Calculated properties

[HSE06 hybrid DFT] HfZrO4 (space group Pc), La on Zr's site next to W on Hf's site, polar orthorhombic phase, Hf and Zr in alternate (001) planes, charge 0, spin 1/2, about C1 symmetry, nucleus: Zr with 7 O at 2.03 to 2.26 Å, 3.48 Å from the atom with the most spin (remark: hardly checked against measurements for such a metal; the isotropic part is numerically unsure by about 3 MHz; the isotropic part lacks core polarization): ⁹¹Zr principal hyperfine coupling constant of smallest magnitude = -8.11 MHz, intermediate-magnitude principal value of the ⁹¹Zr hyperfine tensor = -8.87 MHz, ⁹¹Zr hyperfine interaction tensor eigenvalue of greatest magnitude = -9.77 MHz
[HSE06 hybrid DFT] monoclinic ZrO2 (space group P21/c), C on O's site next to N on O's site, charge 0, spin 1/2, on the O site with 4 Zr at a mean 2.21 Å and the O site with 3 Zr at a mean 2.09 Å, about C1 symmetry, nucleus: Zr with 6 O at 2.07 to 2.31 Å and 1 C at 2.41 Å, 3.69 Å from the atom with the most spin (remark: this charge is never the stable one; the isotropic part is numerically unsure by about 3 MHz; the isotropic part lacks core polarization): ⁹¹Zr principal hyperfine coupling constant of smallest magnitude = -1.01 MHz, intermediate-magnitude principal value of the ⁹¹Zr hyperfine tensor = -3.46 MHz, ⁹¹Zr hyperfine interaction tensor eigenvalue of greatest magnitude = -20.1 MHz